First-principles data

compound & symmetry & system & functional & remark & result \\
\hline
the gas-phase dissociative ionization e⁻ + SnH(SiH3) → SnH + SiH3⁺ + 2 e⁻ & - & - & CCSD(T)//ωB97X-D3(BJ) & not checked against measurements & thermochemical threshold energy at 0 K 10.25 eV \\
amorphous mixed oxide of indium, gallium and zinc in the atomic proportions 2:2:1 & - & O atom (bonded to 1 In and 2 Ga at 1.85 to 2.16 Å), defect-free, quenched sample 1 & HSE06 on r²SCAN geometries & such values missed their lab check; a learned potential made the glass & quadrupole coupling C_Q of ¹⁷O 5.76 MHz \\
gaseous GeMeCl3 & - & name: trichloro(methyl)germane & binary-encounter-Bethe (BEB) theory on Hartree-Fock orbitals with an ωB97M-V threshold & not checked against measurements & electron-impact ionization rate coefficient (Maxwellian electrons, kT = 2 eV) 1.8e-16 m³/s; electron-impact ionization rate coefficient (Maxwellian electrons, kT = 3 eV) 2e-15 m³/s; electron-impact ionization rate coefficient (Maxwellian electrons, kT = 5 eV) 1.6e-14 m³/s; electron-impact ionization rate coefficient (Maxwellian electrons, kT = 10 eV) 9.4e-14 m³/s \\
NO(a) → N(a) + O(a) dissociation step on the Si-terminated NbSi$_{2}$(10$\bar{1}$2) facet & - & - & harmonic transition-state theory on optB88-vdW//rev-vdW-DF2 & the same calculation in rev-vdW-DF2 missed its lab check on barriers; the surface itself rearranges & log10 of the forward rate constant in s⁻¹ (200 °C) 10.0; log10 of the forward rate constant in s⁻¹ (300 °C) 10.6; log10 of the forward rate constant in s⁻¹ (400 °C) 11.0; log10 of the backward rate constant in s⁻¹ (300 °C, per site at unit coverages) -18.9 \\
dissociation of adsorbed SiBr$_{4}$ into SiBr$_{3}$* and Br* on Si-terminated C54 TiSi$_{2}$(111) & - & - & harmonic transition-state theory on RPBE//rev-vdW-DF2 & - & log10 of the backward rate constant in s⁻¹ (300 °C, per site at unit coverages) 1.7; log10 of the reaction probability per collision from the gas (300 °C) -11.9 \\
a-Al$_{2}$O$_{3}$ with a surface OH coverage of 7.2 per nm² & - & reaction PH2(tBu) → PH(tBu)* + H* (PH2(tBu) = (tert-butyl)phosphine), 1.11 nm² cell & r²SCAN+rVV10 & not checked against measurements; one patch of a glass that a learned potential made; the slab has a lower form & reaction energy (from the separated reactants to the adsorbed products) 1.32 eV \\
SiO2 on Si0.75Ge0.25(001) strained to Si & - & Si dangling bond (backed by two Si and one Ge, a centre of the Pb family) near the interface, 0.9 Å into the Si0.75Ge0.25 from interface 1, total charge 0, reaction: Si-H + H′2 → Si-H′ + HH′ & RPBE & one path at one site in one model; the same calculation in HSE06 missed its lab check & energy of the initial state relative to the neutral passivated site alone and H2 in the gas 0.36 eV; energy of the transition state relative to the neutral passivated site alone and H2 in the gas 2.76 eV; energy of the final state relative to the neutral passivated site alone and H2 in the gas 0.49 eV \\
H2O adsorbed on Si-terminated CoSi2(111) & - & - & RPBE//rev-vdW-DF2 & the same calculation in rev-vdW-DF2 missed its lab check & adsorption energy (negative if bound) -0.02 eV \\
CCHCHCCHC adsorbed on Rh(111) with a precoverage of 4.0 CO nm⁻² & - & 1.01 nm² cell & RPBE//rev-vdW-DF2 & the same calculation in rev-vdW-DF2 missed its lab check on clean surfaces & formation energy (against CH4(g) and H2(g)) 8.52 eV; change in adsorption energy from the clean surface (positive if weaker) 0.19 eV \\
otherwise hydrogen-terminated Si(001) 2x1 surface & - & reaction SiH2Cl2(g) → SiHCl2* + H* (dissociative adsorption) at the two atoms of one dimer (bare Si and bare Si), 2.36 nm² cell & transition-state theory on r²SCAN+rVV10 & this method missed its lab check on barriers & log10 of the rate constant of crossing the barrier in s⁻¹ (from the adsorbed state, 800 °C) 11.5; log10 of the rate constant of crossing the barrier in s⁻¹ (from the adsorbed state, 1000 °C) 11.6 \\
oxygen vacancy near the a-SiO$_{2}$/a-InGaZnO$_{4}$ interface (model 2) & - & 3.4 Å into the amorphous InGaZnO4 from interface 2 & DFT-HSE06 & one site in one model; shallow levels aren't counted; includes a wider rearrangement of the stack; a lower structure may be missing & stable charge with the Fermi level at the VBM of amorphous InGaZnO4 2 e; stable charge with the Fermi level at the CBM of amorphous InGaZnO4 0.00 e \\
single Mo adatom on the Cu(111) surface alloy with 25 at.% Ti in the outermost layer & - & - & r²SCAN+rVV10 & the program warned about an electronic state; the added element's arrangement is assumed & distance to the nearest Cu atom (at the easiest hop's saddle) 2.28 Å; height above the clean surface's outermost atom (at the easiest hop's saddle) 1.45 Å; Bader charge (at the easiest hop's saddle) -0.25 e; magnitude of its Hirshfeld spin moment (at the easiest hop's saddle) 0.21 μB \\
Al & Fm$\bar{3}$m & interstitial O paired with W substituting for Al, 108-site supercell, 4.31 Å apart, sharing 1 host neighbour, O beside 4 Al & DFT-r2SCAN & - & change in the relaxation volume on pairing 0.3 Å³; largest displacement of a host atom 0.17 Å; Bader charge of W -4.00 e; shortest W-Al distance 2.69 Å; displacement of W off the lattice site 0.01 Å; Bader charge of O -1.86 e \\
MoBr$_{3}$_ads → MoBr$_{2}$_ads + Br_ads on silicon-terminated tetragonal MoSi$_{2}$(112) & - & - & harmonic transition-state theory on RPBE//rev-vdW-DF2 & - & log10 of the forward rate constant in s⁻¹ (200 °C) 11.6; log10 of the forward rate constant in s⁻¹ (300 °C) 11.8; log10 of the forward rate constant in s⁻¹ (400 °C) 11.8; log10 of the backward rate constant in s⁻¹ (300 °C, per site at unit coverages) 6.6 \\
CH$_{3}$N(CH$_{2}$)CHCHN(CH$_{2}$)CH$_{3}$_ad → CH$_{3}$N(CH$_{2}$)CHCN(CH$_{2}$)CH$_{3}$_ad + H_ad on δ-Ni$_{2}$Si (100) (Ni-terminated, axes b < a < c) & - & - & r²SCAN+rVV10//rev-vdW-DF2 & the same calculation in rev-vdW-DF2 missed its lab check & activation barrier from the adsorbed reactant 1.38 eV \\
O1 Zn1 & P6$_{3}$mc & inversion boundary (IDB* model) with (11$\bar{2}$0) boundary plane & DFT-r2SCAN & - & expansion normal to the fault 0.075 Å \\
gas-phase reaction WCl3(OH)3 → WCl2(OH)3 + Cl & - & - & a collision-limit estimate on ωB97M-V//PBE0-D3(BJ) & not checked against measurements & log10 of an upper bound on the high-pressure rate constant in s⁻¹ (200 °C) -7.3; log10 of an upper bound on the high-pressure rate constant in s⁻¹ (300 °C) -3.1; log10 of an upper bound on the high-pressure rate constant in s⁻¹ (400 °C) -0.1 \\
gas-phase reaction Zn(OEt)2 + HF → ZnF(OEt) + EtOH & - & - & transition-state theory on ωB97M(2)//PBE0-D3(BJ) & not checked against measurements; the saddle lies below the separated products; the reactants first form a complex; the barrier from the reactants' complex may be much higher & log10 of the rate per molecule in s⁻¹ under 100 Pa of the co-reactant (300 °C) 6.4; log10 of the rate per molecule in s⁻¹ under 100 Pa of the co-reactant (400 °C) 5.8 \\
amorphous Ga$_{2}$O$_{3}$ & - & Ga atom (bonded to 5 O; 3.54 Å from the defect) at interstitial H (charge +1; as a hydroxyl; nearest metals Ga at 2.5 Å, Ga at 2.6 Å, Ga at 2.9 Å, Ga at 3.0 Å and Ga at 3.3 Å) & DFT-r2SCAN & such values missed their lab check; a learned potential made the glass; the sign means little, as η is near 1 & quadrupole coupling C_Q of ⁷¹Ga -17.7 MHz; field-gradient asymmetry η 0.96 \\
amorphous silicon oxycarbide with 9% C and no H (modelled as Si42C10O64) & - & reaction Si-O + HF → Si-F + H-O of one molecule with one Si-O bond, lowest found in a search over such bonds & r²SCAN on r²SCAN+rVV10 geometries & the same calculation in r2SCAN+rVV10 missed its lab check on reaction energies; the glass is a bond-switching model & reaction energy (from the free gas and the empty glass, negative if favourable) -1.79 eV \\
quartz (SiO$_{2}$) & P3$_{2}$21 & Si-site B, net spin 2 μB at charge +1 and 1 μB at charge 0, in a metastable form at charge 0 & DFT-r2SCAN & the same atoms are lower as another defect; one charge would lose its carrier to a band & mass-weighted displacement ΔQ between the charge states (+1/0) 2.13 amu^½ Å; largest displacement of an atom between the charge states (+1/0) 0.20 Å \\
oxygen-deficient antipolar Pbca Hf$_{0.5}$Zr$_{0.5}$O$_{2}$ with cation fractions of 12.5% Gd and 6.25% Ge compensated by vacancies at 3.12% of the oxygen positions & - & stress-free, one quasi-random Hf13Zr13Gd4Ge2O62 cell & r²SCAN+rVV10 & - & effective coordination number of Ge 4.9; mean bond length of Ge 1.859 Å; effective coordination number of O 3.1; mean bond length of O 2.110 Å \\
Y$_{3}$Al$_{5}$O$_{12}$ garnet & - & Al-site Zn, on the 24d site with 4 O neighbours at a mean 1.77 Å, with the pure elements as reservoirs & r²SCAN with HSE06 band edges & not checked against measurements & formation energy with Fermi level in mid gap 4.68 eV; most stable charge with Fermi level in mid gap -1 e \\
elementary step cyclo[CH$_{2}$CH$_{2}$CH$_{2}$CH$_{2}$CH]_ads → cyclo[CH$_{2}$CH$_{2}$CH$_{2}$CHCH]_ads + H_ads at the Al-terminated RuAl(100) surface & - & - & harmonic transition-state theory on RPBE//rev-vdW-DF2 & - & log10 of the forward rate constant in s⁻¹ (200 °C) 2.3; log10 of the forward rate constant in s⁻¹ (300 °C) 4.2; log10 of the forward rate constant in s⁻¹ (400 °C) 5.6; log10 of the backward rate constant in s⁻¹ (300 °C, per site at unit coverages) 7.2 \\
ZrO$_{2}$ (polar orthorhombic, No. 29) doped with Sc and Ta on 3.12% and 3.12% of the cation sites respectively & - & stress-free, one quasi-random Zr30ScTaO64 cell, uniform polarization reversal with oxygen crossing the cation planes, through Pbcm & r²SCAN+rVV10 & this method missed its lab check; real films switch at far lower fields & intrinsic coercive field from the path's steepest slope (forward) 13.8 MV/cm; intrinsic coercive field from the path's steepest slope (backward) 13.8 MV/cm \\
gaseous IrCl(CO)3 & - & name: tricarbonylchloroiridium & ωB97M-V without VV10//ωB97X-D3(BJ) & - & dipole moment 2.68 D \\
O vacancy near the interface between monoclinic ZrO$_{2}$(001) and amorphous SiO$_{2}$, ZrO$_{2}$ on top & - & 1.5 Å into the monoclinic ZrO2 from interface 1, at a site bonded to 3 Zr & HISS & one site in one model; one charge is only metastable; the same calculation in HSE06 missed its lab check & transition level above valence band of monoclinic ZrO2 (-1/-2) 6.46 eV \\
CsCl-type RhZn & - & - & DFT-r2SCAN & not checked against measurements & Fermi surface area summed over both spins 41.6 Å⁻²; mean Fermi velocity 7.98 ×10⁵ m/s; density of states at the Fermi level 0.453 states/(eV atom) \\
W(C$_{5}$H$_{5}$)(CO)$_{3}$H in solid form & - & molecular crystal, space group P21/c, 4 formula units per primitive cell & rev-vdW-DF2 & this method missed its lab check on differences between like compounds; probably too high, as the crystal has no thermal expansion or disorder & sublimation entropy at 298 K and 1 bar 200 J/(mol K) \\
amorphous mixed oxide of indium, gallium and zinc in the atomic proportions 2:1:2 & - & H atom (neighbours Ga at 1.66 Å (which has 3 O), Zn at 1.68 Å (3 O); nearest O at 2.79 and 2.80 Å) at an O vacancy holding one H (charge 0; as H on metal; the missing O was bonded to 1 In, 1 Ga and 1 Zn; nearest metals Ga at 1.8 Å, Zn at 1.9 Å, In at 2.7 Å, Zn at 3.0 Å and Zn at 3.3 Å) & DFT-r2SCAN & a learned potential made the glass; it may ionize in a larger cell; this form is never the stable one in HSE06 & net s spin on the atom (in its PAW sphere) 0.006 electrons \\
4H-SiC & P63mc & vacancy of Si next to interstitial O, 4H polytype, charge -1, spin 1/2, on the hexagonal site of Si, about Cs symmetry, nucleus: Si with 4 C at 1.84 to 1.90 Å, 1.84 Å from the atom with the most spin & DFT-HSE06 & - & net spin on the atom (in its Voronoi cell) 0.005 electrons; net s spin on the atom (in its PAW sphere) -0.003 electrons; net p spin on the atom (in its PAW sphere) -0.008 electrons; net d spin on the atom (in its PAW sphere) 0.009 electrons \\
[Pd(OH)(H$_{2}$O)$_{3}$]⁺(aq) = [Pd(OH)$_{2}$(H$_{2}$O)$_{2}$](aq) + H⁺(aq) & - & - & r²SCAN-D4/SMD//B3LYP-D4 with 12 explicit outer waters & the same calculation in ωB97M-V/SMD missed its lab check; the method's mean absolute error on like measurements is 2.6 log units & pKa at 25 °C 2.7 \\